W(110) (clean) vs. a-SiO2 (4.1 OH nm⁻²), initial uptake of HfCl4 after the inhibitor pentanenitrile (100 Pa; a layer with a one-molecule gap in each cell wherever it stays), precursor at 10 Pa; transition-state theory on optB88-vdW//r2SCAN+rVV10 (no better than guessing on published processes) (remark: r2SCAN+rVV10 missed its lab check on sticking probabilities; first steps on ideal surfaces, not a film's selectivity; one patch of a glass that a learned potential made; the slab has a lower form; this approach missed its lab check on selectivity; uptake on W(110) may be too high); log10 of the relative uptake rate on W(110) versus SiO2 at 150 °C: 0.0; log10 of the relative uptake rate on W(110) versus SiO2 at 250 °C: 0.0